Computed values

Q: What does r²SCAN give for triclinic KLi3GeO4(111) in P-1, triclinic (2 Li termination above Li)?
A: The outer atoms move out from slab middle (Li) is -0.53 Å.

Q: What does r²SCAN give for the (001) surface of LaPdSn2 in Cmcm (ending in LaPdSn2 over LaPdSn2)?
A: The work function is 3.99 eV.

Task: estimate the r2SCAN on a learned potential's paths result for O migration by the vacancy mechanism in La3YO6 in R-3 (charge: -2, path: the easiest that leads in all three directions).
Answer: migration barrier in all three directions 0.76 eV

Task: estimate the r²SCAN result for the (0001) surface of LiTaO2 in P63/mmc (ending in half a plane of Li over O, from the bulk band edges) (remark: The ionisation energy lies outside the usual range, so it may be wrong).
Answer: electron affinity -0.87 eV

Q: What does r2SCAN with HSE06 band edges give for the N_{In} defect in cubic ordered In0.25Ga0.75N in P-43m, cubic (remark: further charges may be stable)?
A: The unpaired electrons (charge +2) is 0.00, the unpaired electrons (charge +1) is 1 and the unpaired electrons (charge 0) is 0.00.

Q: What does r²SCAN give for a random alloy of Cu3As0.75Fe0.25S4 in I-42m?
A: The mean sizes of spin moments in atomic spheres (Fe) is 3.28 μB.

Task: estimate the r2SCAN with HSE06 band edges result for the Sb_{Al} defect in alpha-alumina in R-3c, rhombohedral (remark: further charges may be stable).
Answer: unpaired electrons (charge +2) 0.00, unpaired electrons (charge 0) 0.00, unpaired electrons (charge -1) 1 and unpaired electrons (charge -2) 0.00

Q: What does r²SCAN give for orthorhombic CaIrIn4(100) in Pmma, orthorhombic (half a layer of In termination above In and CaIrIn)?
A: The tensile surface stress averaged over directions is 0.3 N/m.

Task: estimate the r2SCAN with HSE06 band edges result for the N_{S} defect in rhombohedral ordered ZnSe0.75S0.25 in R3m, rhombohedral (at the chemical potential limit most favorable to the defect).
Answer: formation energy with Fermi level in mid gap 1.67 eV

Q: What does r²SCAN give for the (001) surface of Y6AuS5 in C2/m (ending in half a plane of Y over 3 S)?
A: The work function is 3.20 eV.

Task: estimate the HSE result for the W_{Ta} defect in tetragonal lutetium tantalate (LuTaO4) in I4_1/a, tetragonal.
Answer: transition level above valence band (+1/0) 3.87 eV, transition level below conduction band (+1/0) 2.14 eV, transition level above valence band (0/-1) 4.46 eV and transition level below conduction band (0/-1) 1.55 eV

Task: estimate the r2SCAN+rVV10 with HSE06 band edges result for Nd on Sn's site in TiSnO3 in P21/m (remark: further charges may be stable).
Answer: unpaired electrons outside 4f shells (charge +1) 0.00 and unpaired electrons outside 4f shells (charge 0) 1

Task: estimate the HSE result for the (110) surface of Ag2CdSnTe4 in I-42m (ending in Ag2Te2 over CdSnTe2, from the bulk band edges).
Answer: electron affinity 5.21 eV

Q: What does r2SCAN+rVV10 give for rhombohedral Cs8PaO6 in R-3, rhombohedral?
A: The layer strain when freed is 0.3 %, the layer spacing in the crystal is 11.73 Å and the shortest contact between layers is 6.24 Å.

Task: estimate the r²SCAN result for the (001) surface of Ag2CuAsS4 in I-4 (ending in Ag (out of AgCu) over 2 S and, on the other side, ending in Cu (out of AgCu) over 2 S).
Answer: mean surface energy 0.32 J/m² and mean tensile surface stress averaged over directions 0.2 N/m

Q: What does HSE give for S vacancy in Cu2Al2TeS3 in C2 (site 4c at 0.25 0.28 0.74) (remark: further charges may be stable)?
A: The transition level above valence band (+2/0) is 0.60 eV, the transition level below conduction band (+2/0) is 1.78 eV, the transition level above valence band (0/-1) is 1.64 eV, the transition level below conduction band (0/-1) is 0.74 eV, the transition level above valence band (-1/-2) is 2.28 eV and the transition level below conduction band (-1/-2) is 0.10 eV.